crystal; case; theory; remark; result
an O vacancy with added H near the interface of amorphous HfO2 on amorphous InGaZn4O7; 1.8 Å into the amorphous HfO2 from interface 1; DFT-HSE06; "one site in one model; this method missed its lab check"; Fermi contact coupling of 1H at the atom carrying the most spin, charge state +2 1128.6 MHz
interstitial H near the interface of Al2O3 on GaN(0001); 3.7 Å into the amorphous Al2O3 from interface 1, the Ga face, (0001), of GaN against Al2O3, bonded to 1 O at charge +1, bonded to 2 Al at charge -1; DFT-HSE06; "one site in one model; this method missed its lab check"; Fermi contact coupling of 1H at the atom carrying the most spin, charge state 0 814.7 MHz
H_i near the a-ZrO₂/a-Al₂O₃ interface; 2.7 Å into the amorphous Al2O3 from interface 1, bonded to 1 O at charge +1, bonded to 1 Al at charge -1; DFT-HSE06; "one site in one model; this method missed its lab check"; Fermi contact coupling of 1H at the atom carrying the most spin, charge state 0 1211.4 MHz
interstitial H near the interface of amorphous Al2O3 on amorphous InGa3Zn2O8; 0.6 Å into the amorphous InGa3Zn2O8 from interface 1, bonded to 1 O at charge +1, bonded to 1 Zn at charge -1; DFT-HSE06; "one site in one model; this method missed its lab check"; Fermi contact coupling of 1H at the atom carrying the most spin, charge state 0 1176.1 MHz
H_i near the interface of nitrided SiO₂ with polar-face 4H-SiC; 4.9 Å into the 4H-SiC from interface 1, the Si face, (0001), of 4H-SiC against nitrided SiO2, bonded to 1 C + 1 Si at charge +1, bonded to 4 Si at charge -1; DFT-HSE06; "one site in one model; this method missed its lab check"; Fermi contact coupling of 1H at the atom carrying the most spin, charge state 0 1051.6 MHz